We ran r²SCAN (VASP) on interstitial Na at the quadruple Shockley stacking fault (4,4) on (0001) in SiC [P63mc] (4H polytype, Zhdanov numbers counted towards the Si face, charge +1, relative to its lowest site in the bulk on the polar fault's lower-energy side) (remark: not checked against measurements; uncertain by about 0.01 eV from the potential step across the fault) and found that its site energy at 4.7 Å from the fault center toward the cation face, next to 4 Si and 6 C is 1.970 eV, its site energy E_site for a position adjacent to 4 C and offset 12.3 Å from the middle of the fault toward the anion-polar face is 1.392 eV, its site energy at 12.3 Å from the fault center toward the cation face, next to 4 Si and 6 C is 2.025 eV, its defect site energy at a distance of 12.9 Å from the central plane of the fault in the anion-face direction (coordination: 4 Si, 6 C) is 1.772 eV and its defect site energy at a distance of 12.9 Å from the central plane of the fault in the cation-face direction (coordination: 4 C) is 1.645 eV.